DFT results

Task: estimate the LDA on r²SCAN+rVV10 geometries result for a free-standing (101) film of 4 cation layers cut from polar orthorhombic (Pca21) HfO2 (polar axis c, bare) (remark: not checked against measurements).
Answer: relative energy of the parent bulk polymorph, referenced to bulk monoclinic P21/c 48.6 meV per cation and ΔE_vac (P+ surface minus P− surface) -1.04 eV

Task: estimate the one-shot HSE06 on r²SCAN+rVV10 orbitals and geometries result for a freestanding Hf0.5Zr0.5O2 membrane with (111) faces and 5 cation layers, derived from the polar oIII polymorph (Pca2_1) (P ∥ c, alternating Hf/Zr planes, 4 H2O(ads)/45 Å² on each face) (remark: not checked against measurements).
Answer: relative energy of the parent bulk polymorph, referenced to bulk monoclinic P21/c 66.1 meV per cation

Task: estimate the HSE06 on r²SCAN+rVV10 geometries result for a free-standing (010) film of 8 cation layers cut from non-polar orthorhombic (Pbcn) ZrO2 (indexed on a 5.0 × 5.6 × 5.2 Å cell, bare) (remark: not checked against measurements).
Answer: relative energy of the parent bulk polymorph, referenced to bulk monoclinic P21/c 112.1 meV per cation